Simulation summary

| Crystal | Space group | Theory | Remark | Energy of mixing from Cu2ZnSnSe2Te2 and Cu2ZnSnS2Te2 in the Fmm2 structure [meV/atom] |
|---|---|---|---|---|
| Cu4Zn2Sn2SeS3Te4 | Cm, No. 8 | r2SCAN | - | 0.224 |
| Cu4Zn2Sn2Se3STe4 | Cm, No. 8 | MS-PBEl | doubtful: it includes the strain energy of another functional's geometry | -0.264 |